Calculated properties

Formula & Space group & System & Method & Volume [Å³ per atom] \\
\hline
CdHgSeTe & P3m1, no. 156 & -1% uniaxial strain along [0001] & Stillinger-Weber (force field) & 30.5 \\